transition-state theory with Eckart tunneling on PW6B95-D3(BJ)//ωB97X-D3(BJ) predicts that the gas-phase reaction NH3 + SiH(NH2)3 → H2 + Si(NH2)4 (second reactant: a molecular model of a hydride on nitride; surface modeled: silicon nitride) (remark: not checked against measurements) has a common logarithm of the high-pressure limiting rate coefficient in cm³ molecule⁻¹ s⁻¹ at 100 °C of -33.1, a common logarithm of the high-pressure limiting rate coefficient in cm³ molecule⁻¹ s⁻¹ at 200 °C of -29.2, a common logarithm of the high-pressure limiting rate coefficient in cm³ molecule⁻¹ s⁻¹ at 300 °C of -26.6 and a common logarithm of the high-pressure limiting rate coefficient in cm³ molecule⁻¹ s⁻¹ at 400 °C of -24.7.